Calculated properties

Compound  System  Theory  Remark  Result
freestanding ZrO2 membrane with (001) faces and 6 cation layers, derived from the polar oIII polymorph (Pca2_1)  polar axis c, 1×2 cell, with 2 × (OH⁻ added on the positive face and H⁺ added on the negative face), doped with 1 Ti for Zr per 53 Å² cell, dopants in the middle layers  one-shot HSE06 on r2SCAN+rVV10 orbitals and geometries  not checked against measurements  dissolution energy of rutile TiO2 with displaced host cations forming monoclinic ZrO2 0.343 eV per Ti
t-HfO2 (101) slab in vacuum (P42/nmc, 6 cation layers)  indexed on a 3.6 × 3.6 × 5.2 Å cell, bare, doped with 1 Ti for Hf per 45 Å² cell, dopants in the middle layers  r2SCAN on r2SCAN+rVV10 geometries  not checked against measurements  dissolution energy of rutile TiO2 with displaced host cations forming monoclinic HfO2 0.182 eV per Ti; magnitude of the doping-induced change in the vacuum-level step 0.01 eV
freestanding Hf0.5Zr0.5O2 membrane with (100) faces and 6 cation layers, derived from the polar oIII polymorph (Pca2_1)  polar axis c, Hf and Zr in alternate planes, 1×2 cell, bare, doped with 1 Ti for Hf per 51 Å² cell, dopants in the second cation layer at the face with the lower vacuum level before doping  LDA on r2SCAN+rVV10 geometries  not checked against measurements  dissolution energy of rutile TiO2 with displaced host cations forming monoclinic HfO2 0.098 eV per Ti; vacuum-level shift on doping at the face where the level was initially higher minus that at the face where it was initially lower -0.02 eV